Simulation summary

formula & space group & system & functional & remark & result \\
\hline
Y3ZnGa2 & I4/mmm & - & r2SCAN meta-GGA & - & mean density of states in a window of roughly ±0.4 eV centred on EF 0.520 states/eV per atom \\
Ni7Cu2 & P-31m & at 4 GPa & HSE06 hybrid DFT & doubtful: the cells may be in different spin or electronic states, so their differences needn't come from the stated change & mean density of states in a window of roughly ±0.2 eV centred on EF 0.379 states/eV per atom; spin polarization around the Fermi energy -38.55 %; max. atomic spin moment ms 0.889 μB \\